## 2H-MoS2 [P63/mmc], vacancy of S next to interstitial H, 2H polytype, at the measured lattice, charge -1, C3v symmetry, local vibrational mode: the highest of 2
RPBE results
harmonic frequency ω: 1090 cm^-1

## GaSb (F-43m) with Si on 1.56% of the Sb sites (2.7×10²⁰ cm⁻³), periodic array of neutral dopants, at the undoped r2SCAN+rVV10 lattice
DFT-r2SCAN results
remark: not checked against measurements
computed lattice-strain contribution to the doping-induced band gap change: 0.035 eV